Calculated properties

famatinite (Cu$_3$SbS$_4$)
functional: r2SCAN meta-GGA
remark: doubtful
density of states within about 0.2 eV of the Fermi level: 0.134 states/eV per atom

Cd$_2$SeTe (R-3m)
functional: DFT (PBEsol)
density of states within about 0.2 eV of the Fermi level: 0.319 states/eV per atom
mean Fermi velocity: 4.813 10⁵ m/s

WC-type NbN (P-6m2), -1.2% biaxial strain in the (10-10) plane
functional: DFT (PBE)
density of states within about 0.2 eV of the Fermi level: 0.120 states/eV per atom

HfTi2TaSi4 (Pmmm), at 12 GPa
functional: DFT (PBEsol)
density of states within about 0.2 eV of the Fermi level: 0.503 states/eV per atom

MoReS$_4$, sheet
functional: DFT-LDA
density of states within about 0.2 eV of the Fermi level: 0.480 states/eV per atom

AgCuRu (P3m1), with the lattice vectors of AgCuAl
functional: LAK
density of states within about 0.2 eV of the Fermi level: 0.910 states/eV per atom
mean Fermi velocity: 3.744 10⁵ m/s

WMo (Cmmm)
functional: r2SCAN meta-GGA
density of states within about 0.2 eV of the Fermi level: 0.485 states/eV per atom
mean Fermi velocity: 8.142 10⁵ m/s
shear modulus (Hill average): 142.8 GPa
Young's modulus (Hill average): 369.2 GPa
energy relative to the CsCl type structure: 5.77 meV/atom
Poisson's ratio (Hill average): 0.293

Cu$_2$MgSnS$_4$ (P-3m1), at 6 GPa
functional: AM05
density of states within about 0.2 eV of the Fermi level: 0.432 states/eV per atom

LaTiAl$_4$ (P6/mmm), +3% [11-20] uniaxial strain
functional: r2SCAN+SOC
density of states within about 0.2 eV of the Fermi level: 0.609 states/eV per atom
energy relative to the unstrained cell: 7.922 meV/atom
uniaxial stress, positive in tension: 4.064 GPa

IrPtSi$_2$ (P2$_1$/m), biaxially strained by +1.5% in the (010) plane
functional: DFT (PBE)
density of states within about 0.2 eV of the Fermi level: 0.154 states/eV per atom

WTiTe4 (P-6m2, no. 187), with the lattice vectors of NbWTe4
functional: optB88-vdW
density of states within about 0.2 eV of the Fermi level: 0.335 states/eV per atom

NaMg$_2$As$_2$ (R-3m)
functional: r2SCAN+rVV10
density of states within about 0.2 eV of the Fermi level: 0.296 states/eV per atom

ε-TaN (P-62m)
functional: DFT-LDA
density of states within about 0.2 eV of the Fermi level: 0.095 states/eV per atom
shear modulus (Hill average): 202.7 GPa
Young's modulus (Hill average): 508.8 GPa
elastic constant C11: 580.0 GPa
elastic constant C12: 235.2 GPa
elastic constant C13: 189.1 GPa
measured: Young's modulus 575.65 GPa (ε, 293 K)

Cu$_3$Te$_2$ (P4mm), biaxially strained by +1.5% in the (001) plane
functional: DFT (PBE)
density of states within about 0.2 eV of the Fermi level: 0.410 states/eV per atom

CrNbS$_4$ (P-6m2), biaxially strained by +1% in the (0001) plane
functional: rVV10
remark: doubtful
density of states within about 0.2 eV of the Fermi level: 0.541 states/eV per atom
energy relative to the unstrained cell: 2.009 meV/atom
mean in-plane stress, positive in tension: 1.985 GPa

GeSiP2 (Cm), +4.5% biaxial strain in the (010) plane
functional: DFT (PBEsol)
density of states within about 0.2 eV of the Fermi level: 0.215 states/eV per atom
mean Fermi velocity: 11.88 10⁵ m/s
energy relative to the unstrained cell: 40.71 meV/atom
mean in-plane stress, positive in tension: 8.026 GPa